First-principles data

When the reaction Si(OH)(OtBu)3 → C12H27O4Si* + H* (by O-H scission; Si(OH)(OtBu)3 = tris(tert-butoxy)(hydroxy)silane) on bare (110) face of molybdenum (1.12 nm² cell) is calculated with rev-vdW-DF2//r2SCAN+rVV10 (remark: r2SCAN+rVV10 missed its lab check on barriers; crowded by its periodic images), the transition-state level, with the zero of energy at the separated reactants is -1.29 eV.

We ran r2SCAN ΔSCF on r2SCAN+rVV10 geometries on a C atom (in C5H5Mg; bonded to H, 2 C and Mg; one of 2 alike) of the adsorbed product of the step N-H* + MgCp2 → N-Mg(C5H5)* + CpH on β-Si3N4(0001) with 6.0 NH2 and 6.0 NH per nm² (coverage 0.67 per nm²) (remark: its lab check passed, but had no case like this; the product may have lower forms) and found that its BE(C 1s) relative to E$_{vac}$ of the surface prior to adsorption (single-line experimental calibration) is 287.74 eV.